First-principles data

Q: What does rev-vdW-DF2 give for PH2 adsorbed on Al/Ni-terminated NiAl(110) (remark: this method missed its lab check)?
A: The formation energy (against PH3(g) and H2(g)) is -0.95 eV.